NiSi<sub>2</sub> (nickel disilicide) [Fm-3m], vacancies created by randomly removing Ni atoms, Ni-site fraction 17%, overall site fraction 5.8/100 / GGA-PBEsol / typical spacing from one nickel atom to the closest other nickel atom 3.73 Å / typical nearest-neighbor distance from Ni to Si 2.31 Å / typical spacing from one silicon atom to the closest other silicon atom 2.56 Å
Al<sub>3</sub>Ni in amorphous form, liquid-quenched / GGA-PBEsol (remark: not fully relaxed; a learned potential made the glass) / typical nearest-neighbor distance r<sub>NN</sub> among Ni atoms 2.70 Å / typical distance from Ni to its nearest Al neighbor 2.37 Å / typical nearest-neighbor distance r<sub>NN</sub> among Al atoms 2.66 Å